DFT results

Formula, Space group, Theory, Remark, Mixing enthalpy with respect to P4/mmm CaPbTe2 and P4/mmm CaPbS2 [meV atom⁻¹]
Pb2Ca2Te3S, I4/mmm, RPA@r2SCAN, doubtful: the cell and its end members may not have kept one structure, 61.36